Simulation summary

Fe2Ir2Ni3 (C2/m); r2SCAN; sizes of spin moments (with spin-orbit coupling, Fe): 3.06 μB; sizes of spin moments (with spin-orbit coupling, Ni): 0.80 μB; sizes of spin moments (with spin-orbit coupling, Ir): 0.24 μB; net spin moment (with spin-orbit coupling): 8.60 μB per formula unit